First-principles data

## In$_4$AlAs$_5$ (Cm, monoclinic), neutral missing arsenic atom (v$_{As}$) (site 3 of 5), 30-atom cell, μ$_i$ = μ$_i$(pure element)
PBEsol results
remark: doubtful: it includes the strain energy of another functional's geometry
defect formation enthalpy ΔH$_f$: 2.30 eV

## α-quartz GeO$_2$ (P3$_1$21, trigonal), substitutional fluorine impurity at the oxygen site (F$_{O}$), 1 out of 18
PBE results
remark: doubtful: it includes the strain energy of another functional's geometry
substitutional energy: 0.97 eV

## WCTe (Cmc21), sheet, 1 layer
PBEsol results
vacuum work function: 4.16 eV

## InPtZn (Imma, orthorhombic)
PBEsol results
cell volume per atom: 16.8 Å³ per atom